* tetragonal intermetallic CoNiCu(110) in P4mm, #99, 5.2 Å film: DFT (r2SCAN) vacuum work function 4.63 eV
* rhombohedral hafnium bismuth telluride HfBiTe in R-3m, #166, isolated sheet, 2 layers: mBEEF vacuum work function 5.06 eV
* rhombohedral intermetallic Ta2NbCo9(0001) in R-3m, #166, 12.3 Å film: HSEsol (remark: doubtful) vacuum work function 5.10 eV
* trigonal intermetallic MnFeCoNi(11-20) in P3m1, #156, 6.1 Å film: DFT (r2SCAN) (remark: doubtful) vacuum work function 3.82 eV
* tetragonal intermetallic Y3Cu2Al(110) in P4/mmm, #123, 4.9 Å film: DFT (LDA) vacuum work function 3.39 eV
* monoclinic PtSeTe(010) in C2/m, #12, 4.0 Å film: DFT (r2SCAN) vacuum work function 4.29 eV
* TaPdTe2 in P21/c, sheet, 2 layers: DFT (LDA) vacuum work function 4.58 eV
* tetragonal intermetallic Mg3WRh4(100) in I4/mmm, #139, 6.5 Å film: r2SCAN+D3(BJ)-ATM vacuum work function 4.42 eV
* V3C2 in Cmcm, (010) surface, 18.6 Å film: vdW-DF3-opt1 vacuum work function 4.81 eV
* tetragonal intermetallic Nb3Ag2(110) in I4/mmm, #139, 7.1 Å film: r2SCAN+D3(BJ) vacuum work function 4.47 eV
* BaPd2InGe in P4/nmm, (100) surface, 6.7 Å film: DFT (r2SCAN) vacuum work function 3.39 eV
* intermetallic Zr2TiCu, thin film exposing the (110) face, about 11 Å thick, with Au for the outermost Cu: DFT (r2SCAN) vacuum work function 4.05 eV
* tetragonal intermetallic Au2PdSn(100) in I-4m2, #119, 6.1 Å film: DFT-PBEsol vacuum work function 4.79 eV
* intermetallic Co3Pt4Ni2, thin film exposing the (100) face, about 8 Å thick (on the ordered crystal's own axes), with Pd for the outermost Pt: hybrid DFT (HSE06) vacuum work function 4.14 eV
* cubic intermetallic YScIrNi(110) in F-43m, #216, 9.2 Å film: hybrid DFT (HSE06) vacuum work function 3.44 eV
* orthorhombic calcium palladium arsenide CaPdAs2(001) in Cmcm, #63, 6.9 Å film: HSE03 vacuum work function 4.26 eV
* Y2Al3Si2 in C2/m, (001) surface, 19.3 Å film: DFT (r2SCAN) vacuum work function 3.75 eV
* Y2TeS in P63/mmc, (11-20) surface, 8.0 Å film: r2SCAN+SOC vacuum work function 2.98 eV
* tetragonal intermetallic CoPtNi2Al4(110) in P4mm, #99, 8.1 Å film: DFT-PBEsol vacuum work function 4.90 eV
* intermetallic VRh5, thin film exposing the (010) face, about 11 Å thick, with Ir for the outermost Rh: DFT (r2SCAN) vacuum work function 5.13 eV
* 3R-InAgO2(10-10), 5.7 Å film: DFT (r2SCAN) vacuum work function 5.60 eV
* orthorhombic yttrium iridium boride YIr2B2(010) in Fddd, #70, 4.6 Å film: r2SCAN+SOC vacuum work function 4.55 eV
* MnP-type NiGe(110), 7.2 Å film: DFT (r2SCAN) vacuum work function 4.55 eV
* Y4NbN5 in I4, (110) surface, 10.6 Å film: r2SCAN+SOC vacuum work function 2.22 eV